DFT results

Q: What does ωB97M-V//ωB97X-D3(BJ) give for the gas-phase reaction C6H5NH2 + cyclo[NHSiH2NHSiH2] → C6H5NHSiH2NHSiH2NH2 (second reactant: a molecular model of a silazane ring of two Si; surface modeled: silicon nitride)?
A: The Eckart tunneling factor at the highest transition state (100 °C) is 2.1, the Eckart tunneling factor at the highest transition state (200 °C) is 1.6, the Eckart tunneling factor at the highest transition state (300 °C) is 1.4 and the Eckart tunneling factor at the highest transition state (400 °C) is 1.2.

Q: What does r²SCAN+rVV10 give for the reaction Ti-O + NH3 → Ti-NH2 + H-O of one molecule with one Ti-O bond in a-TiO2 (breaking one 1.78 Å bond, chosen for its low saddle-point energy, between an attacked Ti with 5 O ligands and a leaving O linking 2 Ti at an angle of 131°) (remark: a learned potential made the glass; the attacked bond doesn't fully break)?
A: The theoretical gap of the cell at Γ (at the transition state) is 2.68 eV and the theoretical gap of the cell at Γ (in the product) is 2.65 eV.

Q: What does PBEsol ΔSCF on r²SCAN+rVV10 geometries give for a surface Cu atom (bonded to 9 Cu, and to Zr of the adsorbate; 0.3 Å below the adsorbate-free surface's top heavy atom) beside intact adsorbed ZrI4 on clean (111) surface of copper (surface coverage 1.14 nm⁻²) (remark: its lab check passed, but had no case like this)?
A: The core-level Cu 2p3/2 binding energy (from the Fermi level, calibrated to one measured line) is 933.31 eV and the core-level Cu 2p3/2 binding-energy shift (relative to the substrate's own line) is 0.50 eV.

Q: What does r²SCAN+rVV10 give for a slab model of the monoclinic Hf0.5Zr0.5O2 (010) surface (P21/c, free-standing, 6 cation layers) (Hf and Zr planes interleaved one by one, +1.5% applied biaxial strain, both faces bare) (remark: not checked against measurements)?
A: The in-plane stress along the cell's 5.18 Å edge (of the equally strained bulk crystal, positive if tensile) is 4.06 GPa, the in-plane stress perpendicular to the cell's 5.18 Å edge (of the equally strained bulk crystal, positive if tensile) is 2.91 GPa, the in-plane shear stress magnitude along the cell's 5.18 Å edge (of the equally strained bulk crystal) is 0.94 GPa, the surface stress along the cell's 5.18 Å edge (positive if tensile) is 2.26 N/m, the surface stress perpendicular to the cell's 5.18 Å edge (positive if tensile) is 7.47 N/m and the magnitude of the shear surface stress along the cell's 5.18 Å edge is 0.30 N/m.

Q: What does HISS give for Au_In in zinc blende InP [#216] (spin-polarized, total moment 3 μB at charge state +1 and 2 μB at charge state 0) (remark: the spin is unsure; such values missed their lab check)?
A: The vertical emission energy if radiative (electron capture at charge +1) is 1.43 eV and the vertical photoionization energy (hole release from charge +1) is 0.30 eV.

Task: estimate the transition-state theory on rev-vdW-DF2//r²SCAN+rVV10 result for trichloro(cyclopentadienyl)hafnium adsorbed on a full inhibitor layer of (dimethylamino)trimethylsilane (bound by SiMe3(NMe2) + H* → SiC3H9* + C2H7N; 2.5 per nm²) on amorphous HfO2 with 6.7 OH per nm² (1.19 nm² cell, gas at 10 Pa) (remark: not checked against measurements; one patch of a glass that a learned potential made; with estimated vibrations).
Answer: log10 of the equilibrium fractional coverage by the intact molecule, ignoring reactions (250 °C) -8.6

Task: estimate the HSE06 on r²SCAN geometries result for a Zn atom (bonded to 5 O; 2.77 Å from the defect) at interstitial H (charge +1; as a hydroxyl; nearest metals Ga at 2.4 Å, Zn at 2.8 Å, In at 2.8 Å, In at 3.4 Å and In at 3.5 Å) in amorphous indium gallium zinc oxide with an atomic ratio of In:Ga:Zn = 2:3:1 (remark: such values missed their lab check; a learned potential made the glass).
Answer: quadrupole coupling C_Q of ⁶⁷Zn -34.7 MHz

Task: estimate the ωB97M-V/SMD//B3LYP-D4 result for the second transition state in the aqueous cleavage of the Si-N bond of Si(NH2)3-NHBH2 (a cluster model of SiBN) by acid hydrolysis with H3O⁺ (3 further explicit waters, etchant at 1 mol/L, associative path; at this point: 3 H transfers).
Answer: Si-N Wiberg bond order (bond to the leaving group) 0.65, intrinsic atomic orbital charge on the central Si 1.73 e and intrinsic atomic orbital charge on the leaving N -0.93 e

Task: estimate the ωB97M-V/SMD//B3LYP-D4 result for the first intermediate in the aqueous cleavage of the Si-O bond of Si(OSiH3)2(OH)-OSiH3 (a cluster model of SiO2) by water (helped by H2PO4⁻) (3 further explicit waters, etchant at 1 mol/L, associative path; at this point: adduct).
Answer: Si-O Wiberg bond order (bond to the leaving group) 0.65, intrinsic atomic orbital charge on the central Si 1.87 e and intrinsic atomic orbital charge on the leaving O -1.00 e

Task: estimate the r²SCAN+rVV10 result for Hf(MeCp)2Me(OMe) adsorbed on bare W(110) (molecularly adsorbed at 0.67 per nm²) (remark: partly dissociated, with a bond stretched by over 18%; at best metastable, as a reacted form is lower in r2SCAN+rVV10).
Answer: shortest bond from adsorbate Hf to surface W 3.07 Å, shortest bond from adsorbate C to surface W 2.26 Å, shortest bond from adsorbate O to surface W 2.14 Å, shortest bond from adsorbate H to surface W 1.98 Å, largest change in Hf-C bond length on adsorption 0.559 Å and largest change in Hf-O bond length on adsorption 0.128 Å

Task: estimate the transition-state theory on rev-vdW-DF2//r²SCAN+rVV10 result for the reaction [C5H9O2]* + Ru(tmm)(CO)3 → [C5H9O2]Ru(tmm)(CO)2* + CO (Ru(tmm)(CO)3 = tricarbonyl(trimethylenemethane)ruthenium) at a full inhibitor layer of pivalic acid (bound by tBuCOOH → C5H9O2* + ½ H2; 3.9 per nm²) on clean TiN(100) (1.78 nm² supercell, gas pressure 10 Pa) (remark: not checked against measurements; from a constrained structure, not a true saddle; its electronic state is in doubt; the reference layer relaxed to a lower form; with estimated vibrations).
Answer: log10 of the rate constant of the reaction from the adsorbed state in s⁻¹ (250 °C) -77.3

Task: estimate the detailed balance with unit sticking on r²SCAN+rVV10//rev-vdW-DF2 result for AlFI2(ads) on CoAl(110) with Al/Co termination (remark: the same calculation in rev-vdW-DF2 missed its lab check on binding energies; an adsorbate has partly split; some starts fell apart, so it may be short-lived; the slab's lower magnetic state isn't used).
Answer: log10 of the desorption rate constant in s⁻¹ (200 °C) -23.2, log10 of the desorption rate constant in s⁻¹ (300 °C) -16.1 and log10 of the desorption rate constant in s⁻¹ (400 °C) -11.2

Task: estimate the PBEsol (partly with r²SCAN force constants) + T-matrix and Boltzmann transport result for interstitial Mg in 3C-SiC [F-43m] (charge +2, no free-carrier scattering, 1e20 defects/cm³) (remark: the same calculation in r2SCAN missed its lab check on dopants that give free carriers; the defect's scattering is probably a little low).
Answer: mean phonon-defect scattering rate from the force-constant change alone (2 THz) 0.11 ns⁻¹, mean phonon-defect scattering rate from the force-constant change alone (3 THz) 0.66 ns⁻¹, mean phonon-defect scattering rate from the force-constant change alone (4 THz) 2.4 ns⁻¹, mean phonon-defect scattering rate from the force-constant change alone (6 THz) 16 ns⁻¹, mean phonon-defect scattering rate from the force-constant change alone (8 THz) 92 ns⁻¹ and mean phonon-defect scattering rate from the force-constant change alone (12 THz) 210 ns⁻¹

Task: estimate the HSE06+D3(BJ)//r²SCAN+rVV10 result for Au 2-mer on clean Ge(100) reconstructed p(2×2) with buckled dimers (best structure from the search, no reaction with the substrate) (remark: the same calculation in r2SCAN+rVV10 missed its lab check; may include a change of the surface itself).
Answer: binding energy per atom against isolated adatoms (positive if bound) 0.09 eV, energy to detach one atom as an isolated adatom 0.17 eV and binding energy per atom against free atoms (positive if bound) 2.88 eV

Task: estimate the transition-state theory on optB88-vdW//r²SCAN+rVV10 (no better than guessing on published processes) result for the initial uptake of tetraisopropoxohafnium after the inhibitor bis(dimethylamino)dimethylsilane (100 Pa; a layer with a one-molecule gap in each cell wherever it stays) on bare W(110) vs. a-SiO2 (4.1 OH/nm²) (precursor pressure at the surface 10 Pa) (remark: r2SCAN+rVV10 missed its lab check on sticking probabilities; first steps on ideal surfaces, not a film's selectivity; one patch of a glass that a learned potential made; the slab has a lower form; this approach missed its lab check on selectivity; uptake on SiO2 may be too high; uptake on W(110) may be too high).
Answer: log10 of the uptake rate on W(110) over that on SiO2 (150 °C) 0.0, log10 of the uptake rate on W(110) over that on SiO2 (250 °C) 0.0 and log10 of the uptake rate on W(110) over that on SiO2 (350 °C) 0.0

Q: What does PBE0-D3(BJ) give for gaseous GeMe3(vinyl)?
A: The dipole moment is 0.21 D, the HOMO energy is -7.51 eV, the theoretical HOMO-LUMO gap is 7.28 eV, the zero-point energy is 399.2 kJ/mol, the standard entropy at 298 K is 412 J/(mol K) and the harmonic wavenumber of the strongest infrared band is 841 cm-1.

Task: estimate the r²SCAN-D4/SMD//B3LYP-D4 with no outer waters result for the aqueous conversion of [Hf(H3SiO4)(OH)4(H2O)]⁻ (octahedral, singlet, ligand bound by 1 O, protonated at O ×3) to [Hf(H3SiO4)(OH)4]⁻ (trigonal bipyramidal, singlet, ligand bound by 1 O, protonated at O ×3) (balanced by liquid water; ligand, in any protonation state: silicate) (remark: not checked against measurements).
Answer: standard Gibbs energy change at 25 °C 9.2 kJ/mol

Task: estimate the DFT (LDA) result for t-ZrO2 (space group P42/nmc) with 3.12% Ca on cation sites, 1.56% compensating V_O and 1.56% uncompensated V_O, each per O site (fully relaxed, single Zr31CaO62 SQS) (remark: the same calculation in r2SCAN+rVV10 missed its lab check).
Answer: energy relative to the polar Pca21 phase -6.4 meV per formula unit

Q: What does BEEF-vdW on rev-vdW-DF2 geometries give for an ordered monolayer of the thiol C4H10S (R-SH → RS* + ½ H2, R = butyl) on (110) face of bare tantalum (remark: this kind of calculation missed its lab check)?
A: The packing density with the lowest energy per molecule (out of 3.72, 4.35 and 5.21) is 3.72 molecules/nm².

Q: What does DFT (r2SCAN) give for the recoil ejection of CH3 from the surface of amorphous SiO2 with 4.1 Si-CH3 per nm² (whole CH3 group kicked along the outward surface normal, 1 C–Si bond to the surface, group's C atom 0.82 Å below the topmost atom, 1.45 nm² cell, 0 K) (remark: not checked against measurements; a learned potential made the glass)?
A: The frozen-atom removal energy (to take neutral CH3 far away with every atom frozen) is 4.43 eV.

Q: What does transition-state theory with Eckart tunneling on ωB97M-V//ωB97X-D3(BJ) give for the formation of SiCl(CH3)2(N(CH3)2) and Al(CH3)Cl2 by gas-phase ligand metathesis of Si(CH3)3(N(CH3)2) with AlCl3 (remark: not checked against measurements; the pair may be trapped as a complex)?
A: The log10 of the reaction probability per collision (100 °C, high-pressure limit) is -13.8, the log10 of the reaction probability per collision (200 °C, high-pressure limit) is -12.2, the log10 of the reaction probability per collision (300 °C, high-pressure limit) is -11.1 and the log10 of the reaction probability per collision (400 °C, high-pressure limit) is -10.4.

Task: estimate the B2GP-PLYP-D3(BJ)//ωB97X-D3(BJ) result for the gas-phase ion-pair formation e⁻ + TaEtCl4 → TaEtCl3⁺ (rearranged) + Cl⁻ + e⁻ (remark: not checked against measurements).
Answer: thermochemical threshold energy at 0 K 7.02 eV

Q: What does r²SCAN ΔSCF on r²SCAN+rVV10 geometries give for a surface Co atom (bonded to 7 Si, and to S of the adsorbate; 0.5 Å below the adsorbate-free surface's top heavy atom) beside reacted H2S (split into SH (on Co and Si) and H (on Co)) on bare CoSi2(111), ending in a Si-Co-Si trilayer (coverage 0.91 per nm²) (remark: its lab check passed, but had no case like this; its calibration, in a metal, may not carry over; other products may be lower)?
A: The core-level Co 2p3/2 binding energy (from the Fermi level, calibrated to one measured line) is 778.37 eV.

Task: estimate the RPBE result for an ordered substitutional alloy with In occupying 1/2 of the Ga sites in GaN [#186] (wurtzite phase, neutral P3m1 GaInN2 cell with complete (0001) layers of In, sheared on the (10-10) plane in the [-12-10] direction, remaining stresses relaxed to zero).
Answer: true shear stress (at 21% shear strain) 10.9 GPa, true shear stress (at 24.5% shear strain) 11.5 GPa, true shear stress (at 28% shear strain) 11.5 GPa, true shear stress (at 29.8% shear strain) 11.4 GPa and true shear stress (at 31.5% shear strain) 11.0 GPa